Computed values

Formula & Space group & System & experimental value & Theory & Remark & Surface energy [J/m²] \\
\hline
(0001) hexagonal trirubidium antimonide surface & - & 22.3 Å film & - & DFT-PBEsol & - & 0.17 \\
(010) FeCo surface & No. 11 & 16.0 Å film & - & PW91 & doubtful: it includes the strain energy of another functional's geometry & 2.29 \\
(100) ordered Sc0.6In0.4N surface & No. 12 & 4.7 Å film & - & PET-MAD-S 1.6 (machine-learned potential) & - & 3.12 \\
TaSiC2 & P63mc & (10-10) surface, 11.1 Å film & - & DFT-PBE & doubtful: it includes the strain energy of another functional's geometry & 1.66 \\
(10-10) GaAl5N6 surface & No. 157 & 4.7 Å film & - & PBE+D3 & doubtful: it includes the strain energy of another functional's geometry & 2.65 \\
(100) D023 zirconium trialuminide surface & No. 139 & 6.0 Å film & - & DFT-PBEsol & - & 1.88 \\
(010) AlInO3 surface & No. 9 & 9.2 Å film & - & DFT-PBE & - & 1.14 \\
(11-20) theta-tantalum mononitride surface & - & 5.9 Å film & - & DFT-PBEsol & - & 3.40 \\
(001) alpha-cristobalite silicon dioxide surface & - & 7.0 Å film & SiO2 (phase not stated): mean surface energy 0.287 J/m² (surface free energy in vacuo) & DFT (LDA) & doubtful: it includes the strain energy of another functional's geometry & 2.29 \\
(11-20) ordered Cd0.25Zn0.75O surface & No. 156 & 8.2 Å film & - & DFT-PBEsol & - & 0.86 \\
(010) cotunnite-type calcium dihydride surface & - & 8.9 Å film & - & PET-OMat-S (machine-learned potential) & - & 0.65 \\
fcc La & Fm-3m & (001) surface, 10.3 Å film & - & PET-OMAD-S (machine-learned potential) & - & 0.57 \\
LaNiBN & P4/nmm & (001) surface, 7.5 Å film & - & DFT-PBE & - & 0.83 \\
(0001) Ta2Ti surface & No. 164 & 5.7 Å film & - & SevenNet-0 (machine-learned potential) & - & 2.61 \\
(100) Ga2InP2As surface & No. 44 & 8.1 Å film & - & BLYP & doubtful: it includes the strain energy of another functional's geometry & 0.46 \\
(11-20) B2NP surface & No. 156 & 7.2 Å film & - & MACE-MPA-0 (machine-learned potential) & - & 0.38 \\